ZnB₂S₄O₁₆ (space group P2₁/c, no. 14) / r²SCAN / zinc 3d occupation number per atom: 10 / DOS-weighted average of E − E_VBM over occupied Zn 3d states: -3.73 eV / boron 2p occupation number per atom: 1.1 / DOS-weighted average of E − E_VBM over occupied B 2p states: -7.77 eV / sulfur 3p occupation number per atom: 1.3 / DOS-weighted average of E − E_VBM over occupied S 3p states: -6.60 eV
Cu₄PdLa₂Ge₃ (space group P4̄m2, no. 115) / r²SCAN / copper 3d occupation number per atom: 9.7 / EF-referenced center of mass of the occupied Cu 3d partial DOS: -3.21 eV / germanium 4s occupation number per atom: 1.5 / EF-referenced center of mass of the occupied Ge 4s partial DOS: -8.69 eV / germanium 4p occupation number per atom: 3.2 / EF-referenced center of mass of the occupied Ge 4p partial DOS: -2.81 eV